DFT results

formula  case  theory  remark  result
amorphous In-Ga oxide (In:Ga = 1:5)  random atom, defect-free  HSE06 ΔSCF on r2SCAN geometries  not checked against measurements; a learned potential made the glass  mean Ga 2p core-level binding-energy shift over 16 sites (relative to the Ga mean in the defect-free film) -0.02 eV; Eb(Ga 2p, lowest of 16 sites) − Eb(Ga 2p, defect-free film mean) -0.53 eV; ΔBE(Ga 2p) relative to the Ga mean in the defect-free film (max of 16 sites) 0.30 eV; Ga 2p binding energy shift scatter (1σ, 16 sites) 0.22 eV; average Ga 2p binding energy shift of the 7 Ga atoms coordinated by 4 O, with respect to the Ga average in the defect-free film 0.05 eV; average Ga 2p binding energy shift of the 8 Ga atoms coordinated by 5 O, with respect to the Ga average in the defect-free film -0.13 eV
amorphous oxide with a metal composition of In:Ga:Zn = 1:4:1  Ga atom (neighbours O at 1.77, 1.80 and 1.82 Å; nearest metal Zn at 3.12 Å; 2.39 Å from the defect) at an O vacancy (charge +2; the missing O was bonded to 1 In, 1 Ga and 1 Zn; nearest metals Ga at 2.4 Å, Zn at 2.6 Å, In at 2.6 Å, Ga at 2.8 Å and Ga at 2.9 Å)  r2SCAN ΔSCF  not checked against measurements; a learned potential made the glass; without the cell's charged background, about 0.2 eV higher per unit of positive charge  Ga 2p XPS binding energy shift vs. the mean over Ga atoms in the defect-free film 1.36 eV